First-principles data

At the r²SCAN+rVV10 level, the etch step (*O)3SiCl + HF(g) + H2O(g) → (*O)2SiClF + *OH + H2O(g) (HF breaking the Si-O back bond, with H2O as the proton's relay) on α-cristobalite SiO2(101) surface with a coverage of 4.9 Cl/nm² (supercell cross-section 1.63 nm²) shows a Si-F distance at the transition state (a bond that the reaction forms) of 1.59 Å, an O-H bond length at the saddle point, shorter of two new bonds of 0.96 angstrom, a transition-state O-H distance, longer of the two bonds made of 1.00 angstrom, a scissile F–H bond length in the transition structure of 2.27 angstrom, a scissile O–H bond length in the transition structure of 1.67 angstrom and a scissile Si–O bond length in the transition structure of 2.56 angstrom.
According to r²SCAN+rVV10, the etch step (*C)3Si• + CHF3(g) → (*C)3SiF + CHF2(g) (the dangling bond taking F from CHF3) on 4H-SiC(0001), with one H on each top Si atom (0.98 nm² cell) (remark: on the hexagonally stacked one of this polytype's two terraces) has a Si-F distance at the transition state (a bond that the reaction forms) of 2.10 Å, a scissile F–C bond length in the transition structure of 1.66 angstrom and a lower bound on the imaginary frequency of the transition state of 699 1/cm.